Crystal	Symmetry	expt.	Method	Result
Dy2Au2In	No. 127	-	r2SCAN meta-GGA	resistivity–mean free path product along the worst axis 27.8 ×10⁻¹⁶ Ω m²
Sb3O2F5	P2/c	-	r²SCAN+rVV10	average Bader charge of Sb 2.14 e; average Bader charge of O -1.28 e; average Bader charge of F -0.77 e
B8O	No. 6	-	r2SCAN meta-GGA	ratio of bulk modulus to shear modulus 1.09; longitudinal wave speed c_L 13.7 km/s; transverse acoustic velocity 8.80 km/s; v_m 9.67 km/s; Θ_D 1479 K; κ_L,min 4.6 W m-1 K-1
Lu3TlN	No. 221	-	r2SCAN meta-GGA	Lu-site V_zz -37.5 ×10²¹ V/m²; quadrupole asymmetry parameter for lutetium 0.00; Lu quadrupolar coupling magnitude 3162 MHz; highest Lu NQR frequency 677 MHz; Tl-site V_zz 0.00 ×10²¹ V/m²; N-site V_zz 0.00 ×10²¹ V/m²
CsClF6	No. 166	-	r2SCAN meta-GGA	elastic stiffness constant C11 22.1 GPa; elastic stiffness constant C12 7.5 GPa; elastic stiffness constant C13 9.6 GPa; elastic stiffness constant C33 21.0 GPa; elastic stiffness constant C44 6.6 GPa; elastic stiffness constant C14 -4.1 GPa
NdIrGe	No. 62	-	r2SCAN meta-GGA	bulk modulus 130 GPa
Tl3Ca2NpSe6	No. 12	-	r²SCAN+rVV10	average Bader volume per Tl atom 30.3 Å3; average Bader volume per Ca atom 14.1 Å3; average Bader volume per Np atom 19.6 Å3; average Bader volume per Se atom 34.3 Å3
Cs2PtCl4F2	I4/mmm	-	r²SCAN+rVV10	effective mass of conduction electrons within the a–b plane 0.60 m0
TaIr2Ge2	No. 58	-	r2SCAN meta-GGA	400–700 nm absorption cross section per volume of a sphere in water in the small-particle limit 7.1 μm²/μm³; 700–1350 nm absorption cross section per volume of a sphere in water in the small-particle limit 2.5 μm²/μm³
CoSc2IO8	No. 65	-	r2SCAN meta-GGA	number of electrons in occupied 2p states per O atom 5.0; oxygen 2p band centre (filled states only, valence band top at zero) -2.78 eV
Ti5Ir6In	Cmmm	-	r2SCAN meta-GGA	unscreened plasma frequency 3.85 eV; rms band velocity at the Fermi level 3.88 ×10⁵ m/s; ρ_0λ product 13.8 ×10⁻¹⁶ Ω m²; ħω_p,min 2.77 eV; maximum plasma frequency 5.33 eV; ρλ product along the best axis 7.74 ×10⁻¹⁶ Ω m²
Y2Ni3PdSi4	No. 115	-	r2SCAN meta-GGA	average Bader volume per Y atom 14.3 Å3; average Bader volume per Ni atom 14.8 Å3; average Bader volume per Pd atom 18.9 Å3; average Bader volume per Si atom 14.9 Å3
BiScTaO6	No. 102	-	r2SCAN meta-GGA	N(E_F) including spin-orbit coupling 0.19 per eV per atom
BaNd2PdO5	No. 127	-	r2SCAN meta-GGA	elastic stiffness constant C11 205 GPa; elastic stiffness constant C12 106 GPa; elastic stiffness constant C13 83.6 GPa; elastic stiffness constant C33 255 GPa; elastic stiffness constant C44 51.3 GPa; elastic stiffness constant C66 76.1 GPa
BaSn4Sb2	R-3m	-	r²SCAN+rVV10	R at λ = 450 nm 62 %; R at λ = 550 nm 64 %; R at λ = 633 nm 66 %; R at λ = 650 nm 66 %
Tl2Fe(SO4)2·6H2O Tutton salt	-	refractive index = 1.6093 (at 589 nm, middle principal value)	r²SCAN+U shifted to the HSE06 gap	n(589 nm) at 52° from the a axis 1.67; b-axis refractive index at 589 nm 1.68; refractive index at 589 nm at 36° to the c axis 1.68